Computed values

1. Be3ZnSe4 [P-43m], +0.5% biaxial strain in the (110) plane: r2SCAN average volume per atom 18.7 Å^3/atom